Compound, System, Method, Remark, Result
one Mn atom on free-standing monolayer 1H-MoSe2 with O in place of one Se of the upper face, -, r²SCAN+rVV10, not checked against measurements; assumes that the spin changes freely, "through-layer migration barrier for an atom landing on the upper face, relative to its landing site 2.39 eV; penetration barrier from below, relative to the landing site 1.76 eV"
Mo(111) with adsorbed CHCCHCHCCH, -, optB88-vdW//rev-vdW-DF2, the same calculation in rev-vdW-DF2 missed its lab check, "adsorption energy E_ads (negative = bound) -6.81 eV; formation energy (reference species: CH₄(g), H₂(g)) 4.42 eV"
"amorphous Si₂N₂O with surface coverages of 1.7 nm⁻² for NH₂, 3.4 nm⁻² for OH and 3.4 nm⁻² for NH", "reaction N-H* + HfCp(NMe2)3 → N-Hf(C5H5)(NMe2)2* + HNMe2 (HfCp(NMe2)3 = (cyclopentadienyl)tris(dimethylamido)hafnium), 1.18 nm² cell", rev-vdW-DF2//r²SCAN+rVV10, not checked against measurements; its edge-sharing tetrahedra may be unusually reactive; one patch of a glass that a learned potential made; the slab has a lower form, "ΔE_r for forming the adsorbed products from the non-interacting reactants -0.84 eV; overall reaction energy, separated reactants to separated products -0.74 eV; reaction energy for desorption of the gaseous product 0.10 eV"
Σ27 (115)[1-10] symmetric tilt grain boundary in rock-salt TiC, -, RPBE, not checked against measurements, grain boundary energy 1.568 J m-2